| Compound | Method | Valence band step from Cu2O to MoTe2 [eV] | Conduction band step from Cu2O to MoTe2 [eV] |
|---|---|---|---|
| hexagonal MoTe2(0001)/cuprite Cu2O(111) heterojunction | r²SCAN+rVV10 with HSE06 band edges | 0.0358 | -0.708 |